Relaxed structures from a DFT study of the aqueous oxidation of the Si-Si bond of SiHF2-SiH3 (a cluster model of silicon) by H2O2 with HCl; 3 further explicit waters, its parts already together

They can include metastable forms and fragments. Learned potentials proposed many of the starting structures.

The reactants' complex (1 Cl, 2 F, 13 H, 5 O and 2 Si atoms, singlet), relaxed in B3LYP-D4 in a continuum of water:
23
pbc="F F F"
F -0.886 -0.14 3.33
Si -1.234 -0.048 1.734
F 0.258 0.229 1.122
Si -2.647 1.8 1.452
O 0.905 2.153 -0.95
O 0.661 1.192 -1.989
Cl -2.032 -0.018 -1.3
O 1.984 -1.039 -1.552
O -0.103 -2.476 -1.328
O 2.932 -0.898 0.831
H -1.63 -1.418 1.378
H -2.07 2.753 0.477
H -2.774 2.484 2.769
H -3.991 1.345 1.026
H 2.2 -0.485 1.322
H 1.568 -0.139 -1.747
H -0.28 0.881 -1.82
H 0.959 1.602 -0.143
H 1.178 -1.686 -1.479
H -0.809 -1.782 -1.347
H -0.278 -3.045 -2.094
H 2.41 -0.977 -0.62
H 3.68 -0.285 0.927

The products' complex (1 Cl, 2 F, 13 H, 5 O and 2 Si atoms, singlet), relaxed in B3LYP-D4 in a continuum of water:
23
pbc="F F F"
F -3.42 0.877 -1.103
Si -1.862 1.188 -0.825
F -1.228 -0.286 -0.708
Si -1.062 2.705 1.852
O 1.756 -0.376 1.532
O -1.802 1.945 0.579
Cl 1.394 1.87 -0.566
O 1.666 -0.732 -2.228
O -0.933 -3.094 -0.056
O 1.516 -2.261 -0.18
H -1.355 1.888 -1.994
H -0.395 3.94 1.391
H -0.103 1.786 2.5
H -2.142 3.049 2.806
H 1.029 -0.323 2.174
H 2.53 -0.747 -2.669
H 1.632 0.411 0.939
H 1.597 -1.713 -1.049
H 1.612 0.156 -1.786
H -1.432 -2.307 -0.334
H -1.163 -3.782 -0.702
H 0.568 -2.635 -0.145
H 1.597 -1.561 0.574

An intermediate (1 Cl, 2 F, 13 H, 5 O and 2 Si atoms, singlet), relaxed in B3LYP-D4 in a continuum of water:
23
pbc="F F F"
F 0.169 -3.271 1.534
Si 0.619 -1.682 1.086
F 0.097 -1.956 -0.482
Si -0.911 -0.825 2.668
O 2.115 0.214 -0.3
O 1.024 0.085 0.648
Cl -2.977 1.224 -0.943
O -0.929 -0.392 -2.365
O 1.008 1.15 -2.626
O -0.38 2.059 0.211
H 2.063 -1.95 1.24
H -1.056 0.653 2.704
H -2.253 -1.418 2.418
H -0.468 -1.271 4.019
H 1.573 0.921 -3.382
H 0.209 1.166 0.403
H 2.784 0.696 0.219
H -0.602 -1.037 -1.687
H -1.673 0.139 -1.919
H -0.117 0.276 -2.537
H 1.528 0.915 -1.818
H -0.528 2.513 1.06
H -1.296 1.79 -0.15
